Calculated properties

## K9Co7O16 (P2)
HSE results
theoretical VBM–CBM gap: 2.3 eV

## Ge1 O6 Ru2 (No. 60)
r²SCAN results
theoretical VBM–CBM gap: 0.3 eV

## C1 Cl1 N1 (No. 59)
r²SCAN results
theoretical VBM–CBM gap: 6.4 eV

## Bi2 O5 Sn2 (No. 166)
r2SCAN+rVV10 results
theoretical VBM–CBM gap: 0.0 eV

## B2 C2 V2 W1 (No. 194), spin-paired calculation
r²SCAN results
theoretical VBM–CBM gap: 0.0 eV

## YSc3O6 (R3)
HSE results
theoretical VBM–CBM gap: 6.2 eV

## N4 W1 Zr2 (No. 176)
r²SCAN results
theoretical VBM–CBM gap: 0.2 eV

## B7 Br1 Cu3 O13 (No. 219)
HSE results
theoretical VBM–CBM gap: 3.1 eV

## Mn13 Si2 (No. 65)
r²SCAN results
theoretical VBM–CBM gap: 0.0 eV

## Ni3 Pt4 (No. 146)
r²SCAN results
theoretical VBM–CBM gap: 0.0 eV

## O4 Ta1 Ti1 (No. 14)
r2SCAN+U results
theoretical VBM–CBM gap: 0.8 eV

## 1T-GeS$_2$
HSE results
theoretical VBM–CBM gap: 1.4 eV
observed: GeS2 (phase not stated): band gap = 3.4 eV